DFT results

When rhombohedral Mg2Ni3P (#166) is calculated with PBEsol + Boltzmann transport (remark: the same calculation in r2SCAN missed its lab check), the a-axis phonon-limited resistivity at 373 K is 32.2 μΩ-cm, the c-axis phonon-limited resistivity at 373 K is 11.5 μΩ-cm and the average electrical resistivity over crystal directions at 373 K, phonon scattering only is 20.1 μΩ-cm.

When hexagonal NbAu2 (#191) is calculated with RPBE + Boltzmann transport (remark: the same calculation in r2SCAN missed its lab check; the lattice has imaginary phonons at 295 K in one or more functionals), the a-axis phonon-limited resistivity at 373 K is 40.7 μΩ-cm, the c-axis phonon-limited resistivity at 373 K is 20.6 μΩ-cm and the average electrical resistivity over crystal directions at 373 K, phonon scattering only is 30.7 μΩ-cm.

When D022 Al3Ti (I4/mmm) (D022 structure) is calculated with RPBE + Boltzmann transport (remark: the same calculation in r2SCAN missed its lab check), the a-axis phonon-limited resistivity at 373 K is 14.0 μΩ-cm, the c-axis phonon-limited resistivity at 373 K is 15.1 μΩ-cm and the average electrical resistivity over crystal directions at 373 K, phonon scattering only is 14.3 μΩ-cm.

When tetragonal TaMoN (#129) is calculated with r²SCAN + SOC + Boltzmann transport (remark: the same calculation in r2SCAN missed its lab check; the phonons aren't converged; the lattice has imaginary phonons at 295 K in one or more functionals), the a-axis phonon-limited resistivity at 373 K is 12.1 μΩ-cm, the c-axis phonon-limited resistivity at 373 K is 94.0 μΩ-cm and the average electrical resistivity over crystal directions at 373 K, phonon scattering only is 17.1 μΩ-cm.

We ran RPBE + Boltzmann transport on tetragonal Zr2Al (#140) (remark: the same calculation in r2SCAN missed its lab check; the mean free path is too short for Boltzmann transport to be reliable) and found that its a-axis phonon-limited resistivity at 373 K is 77.6 μΩ-cm, its c-axis phonon-limited resistivity at 373 K is 46.5 μΩ-cm and its average electrical resistivity over crystal directions at 373 K, phonon scattering only is 63.4 μΩ-cm.

When orthorhombic NbPd2 (#71) is calculated with r²SCAN + SOC + Boltzmann transport (remark: the same calculation in r2SCAN missed its lab check), the a-axis phonon-limited resistivity at 373 K is 13.0 μΩ-cm, the phonon-limited electrical resistivity along b at 373 K is 13.7 μΩ-cm, the c-axis phonon-limited resistivity at 373 K is 27.2 μΩ-cm and the average electrical resistivity over crystal directions at 373 K, phonon scattering only is 16.1 μΩ-cm.

When tetragonal PtCd (#123) is calculated with PBEsol + Boltzmann transport (remark: the same calculation in r2SCAN missed its lab check), the a-axis phonon-limited resistivity at 373 K is 5.45 μΩ-cm, the c-axis phonon-limited resistivity at 373 K is 3.21 μΩ-cm and the average electrical resistivity over crystal directions at 373 K, phonon scattering only is 4.42 μΩ-cm.

We ran PBEsol + Boltzmann transport on Nb2AlC MAX phase (#194) (remark: the same calculation in r2SCAN missed its lab check) and found that its a-axis phonon-limited resistivity at 373 K is 16.0 μΩ-cm, its c-axis phonon-limited resistivity at 373 K is 70.7 μΩ-cm and its average electrical resistivity over crystal directions at 373 K, phonon scattering only is 21.5 μΩ-cm.

When tetragonal Os2Al3 (#139) is calculated with r²SCAN + SOC + Boltzmann transport (remark: the same calculation in r2SCAN missed its lab check), the a-axis phonon-limited resistivity at 373 K is 20.0 μΩ-cm, the c-axis phonon-limited resistivity at 373 K is 82.8 μΩ-cm and the average electrical resistivity over crystal directions at 373 K, phonon scattering only is 26.7 μΩ-cm.

When D022 NbPd3 (I4/mmm) is calculated with r²SCAN + Boltzmann transport (remark: this method missed its lab check), the a-axis phonon-limited resistivity at 373 K is 14.3 μΩ-cm, the c-axis phonon-limited resistivity at 373 K is 25.5 μΩ-cm and the average electrical resistivity over crystal directions at 373 K, phonon scattering only is 16.7 μΩ-cm.

We ran r²SCAN + Boltzmann transport on C40 niobium disilicide (remark: this method missed its lab check) and found that its a-axis phonon-limited resistivity at 373 K is 53.3 μΩ-cm, its c-axis phonon-limited resistivity at 373 K is 28.4 μΩ-cm and its average electrical resistivity over crystal directions at 373 K, phonon scattering only is 41.2 μΩ-cm.

We ran r²SCAN + Boltzmann transport on LiC6 (P6/mmm) (remark: this method missed its lab check) and found that its a-axis phonon-limited resistivity at 373 K is 3.63 μΩ-cm, its c-axis phonon-limited resistivity at 373 K is 27.5 μΩ-cm and its average electrical resistivity over crystal directions at 373 K, phonon scattering only is 5.11 μΩ-cm.

We ran r²SCAN + Boltzmann transport on δ-Ni2Al3 (#164) (remark: this method missed its lab check) and found that its a-axis phonon-limited resistivity at 373 K is 5.83 μΩ-cm, its c-axis phonon-limited resistivity at 373 K is 8.50 μΩ-cm and its average electrical resistivity over crystal directions at 373 K, phonon scattering only is 6.51 μΩ-cm.

When tetragonal CaRh2Ge2 (#139) is calculated with r²SCAN + Boltzmann transport (remark: this method missed its lab check), the a-axis phonon-limited resistivity at 373 K is 21.6 μΩ-cm, the c-axis phonon-limited resistivity at 373 K is 11.4 μΩ-cm and the average electrical resistivity over crystal directions at 373 K, phonon scattering only is 16.6 μΩ-cm.

When Ti2AlC MAX phase is calculated with PBEsol + Boltzmann transport (remark: the same calculation in r2SCAN missed its lab check), the a-axis phonon-limited resistivity at 373 K is 11.3 μΩ-cm, the c-axis phonon-limited resistivity at 373 K is 45.5 μΩ-cm and the average electrical resistivity over crystal directions at 373 K, phonon scattering only is 15.1 μΩ-cm.

When tetragonal Sc3MgRu2 (#123) is calculated with r²SCAN + Boltzmann transport (remark: this method missed its lab check), the a-axis phonon-limited resistivity at 373 K is 16.5 μΩ-cm, the c-axis phonon-limited resistivity at 373 K is 13.4 μΩ-cm and the average electrical resistivity over crystal directions at 373 K, phonon scattering only is 15.3 μΩ-cm.

When hexagonal YNi4B (#191) is calculated with RPBE + Boltzmann transport (remark: the same calculation in r2SCAN missed its lab check), the a-axis phonon-limited resistivity at 373 K is 38.4 μΩ-cm, the c-axis phonon-limited resistivity at 373 K is 13.1 μΩ-cm and the average electrical resistivity over crystal directions at 373 K, phonon scattering only is 23.4 μΩ-cm.

We ran RPBE + Boltzmann transport on SrAg5 (P6/mmm) (remark: the same calculation in r2SCAN missed its lab check) and found that its a-axis phonon-limited resistivity at 373 K is 14.8 μΩ-cm, its c-axis phonon-limited resistivity at 373 K is 6.21 μΩ-cm and its average electrical resistivity over crystal directions at 373 K, phonon scattering only is 10.1 μΩ-cm.